According to r²SCAN, Ag1 F6 Nb1 (C2/m) has a Nb–F nearest-neighbor distance of 1.91 Å and an Ag–F nearest-neighbor distance of 2.42 Å.
According to r²SCAN, Fe2 Mo1 Ni1 (P4/mmm) has a closest Fe–Fe contact distance of 2.54 Å and a Mo–Ni nearest-neighbor distance of 2.54 Å.
At the r²SCAN level, CsCa(CO3)2 (C2/c) shows a C–O nearest-neighbor distance of 1.27 Å, a Ca–O nearest-neighbor distance of 2.33 Å and a Cs–O nearest-neighbor distance of 3.08 Å.
According to r²SCAN, Hf1 Pt4 Rh1 (C2/m) has a closest Pt–Pt contact distance of 2.78 Å and a Hf–Rh nearest-neighbor distance of 2.79 Å.
According to r²SCAN+U, Ca2 O6 Ti1 W1 (P-1) has a Ti–O nearest-neighbor distance of 1.95 Å, a W–O nearest-neighbor distance of 2.00 Å and a Ca–O nearest-neighbor distance of 2.34 Å.
At the r²SCAN level, F11 Pd2 Sr1 (I4/mcm) shows a Pd–F nearest-neighbor distance of 1.83 Å and a Sr–F nearest-neighbor distance of 2.51 Å.
According to r²SCAN, F3 O3 Tl3 W1 (R3) has a W–O nearest-neighbor distance of 1.78 Å, a W–F nearest-neighbor distance of 2.08 Å and a Tl–F nearest-neighbor distance of 2.70 Å.
At the r²SCAN+rVV10 level, Cl6 In2 K1 Pu1 (R3) shows a Pu–Cl nearest-neighbor distance of 2.71 Å, a K–Cl nearest-neighbor distance of 3.01 Å and an In–Cl nearest-neighbor distance of 3.04 Å.
At the r²SCAN level, Ca1 In5 (Immm) shows a closest In–In contact distance of 3.01 Å and a Ca–In nearest-neighbor distance of 3.28 Å.
At the r²SCAN level, La3 Mg3 Pd1 Pt2 (P-62m) shows a Mg–Pd nearest-neighbor distance of 2.75 Å, a Mg–Pt nearest-neighbor distance of 3.03 Å and a La–Pt nearest-neighbor distance of 3.10 Å.
According to r²SCAN, In3 Na1 S5 (Pbam) has an In–S nearest-neighbor distance of 2.52 Å and a Na–S nearest-neighbor distance of 2.85 Å.
At the r²SCAN level, Co15 Ni4 V1 (P4/mmm) shows a closest Co–Co contact distance of 2.46 Å, a Co–Ni nearest-neighbor distance of 2.47 Å and a V–Co nearest-neighbor distance of 2.48 Å.